formula & symmetry & system & method & remark & calculated band gap [eV] & observed \\
\hline
L21 MnNi2In & - & - & PW91 & - & 0.0 & - \\
ordered Ge0.25Si0.75 & Imm2 & - & GFN1-xTB (tight binding) & - & 0.3 & - \\
CoTiF6 & Fm-3m & -3% isotropic strain within the (001) plane & HSE06 & not the ground state & 3.0 & - \\
Sc2Ge2Se5 & P-3m1 & - & GW (G0W0@PBE) & - & 1.2 & - \\
ordered Sc0.25Al0.75N & P-43m & - & PBEsol & - & 3.2 & - \\
aluminium antimonide (AlSb) & F-43m & -0.8% isotropic strain within the (001) plane & PBE & - & 1.2 & unstrained AlSb (cubic, F-43m): band gap = 1.62 eV (298 K) \\
Li2GaAlGe2 & F-43m & - & PBE & - & 0.0 & - \\
R8 elemental silicon & R-3 & at a pressure of 7.5 GPa & RPBE & - & 0.0 & Si (phase not stated) at ambient pressure: band gap = 1.12 eV (298 K, indirect, bulk) \\
Mg2AsI & R3m & [11-20] axis strained uniaxially by -3% & HSE06@PBE & - & 1.4 & - \\
TiSn2S3Se3 & P3m1 & -2.25% (0001) biaxial strain, out-of-plane dimension fixed & HSE06 & - & 0.6 & - \\
Y2GeSiO7 & Pm & -2% biaxial strain in the (001) plane & PBE & - & 4.2 & - \\
ZnBi2Te4 & - & nanosheet & HSE06@PBE & - & 0.9 & - \\
YGa2 & P6/mmm & - & WC & - & 0.0 & band gap = 0 eV (C32, a metal, no gap) \\
Hf3SSe5 & P3m1 & - & GW (G0W0@PBE) & - & 0.9 & - \\
yttrium orthotantalate (YTaO4) & P21 & strained +1.12% in shear between [001] and [010] & PBE0@PBE & - & 5.7 & unstrained YTaO4 (phase not stated): optical gap = 5.0 eV (luminescence excitation spectrum) \\
α-quartz silicon(IV) oxide & P3221 & - & HSE06@PBE & - & 7.7 & band gap = 8.9 eV (hexagonal, direct) \\
molybdenum monocarbide (MoC) & Cmcm & constrained to the MoB lattice & LAK & - & 0.0 & unstrained MoC (phase not stated): band gap = 0 eV (a metal, no gap) \\
diantimony trioxide (Sb2O3) & - & nanosheet & PBE0@PBE & - & 4.8 & - \\
PbGePBr & Pmn21 & +1% isotropic strain within the (010) plane & LDA & - & 0.5 & - \\
Mn2ZrSnO6 & R3 & - & HSE06 & - & 3.4 & - \\
Na2MnCl4 & Pbam & ferromagnetic (010) planes stacked antiferromagnetically & PBE & - & 2.2 & - \\
cubic perovskite lanthanum titanium trioxide & - & - & LDA+U & - & 0.0 & LaTiO3 (phase not stated): band gap = 0.2 eV (Mott insulating phase, approximate) \\
scandium orthoaluminate (ScAlO3) & R3c & -0.8% isotropic strain within the (0001) plane & optB86b-vdW & - & 4.9 & - \\
wurtzite cadmium(II) selenide & - & +1.6% (0001) biaxial strain, out-of-plane dimension fixed & PW91 & - & 0.6 & unstrained CdSe (P63mc): band gap = 1.74 eV (300 K) \\